At the PBEsol with a finer k-mesh on r²SCAN+rVV10 geometries level, a shorted capacitor of polar (Pca21) Hf0.5Zr0.5O2 (001) between Ti-ended TiN(111) electrodes (8 cation planes thick, ordered alloy, rock-salt TiN strained to fit the film, abrupt single-domain model, polarization counted from cubic fluorite, with Nb in place of all the outermost cations and 1/2 O added for each outermost cation at its top interface) (remark: not checked against measurements) shows an energy difference between the polarities (polarized up minus down) of -0.32 J/m².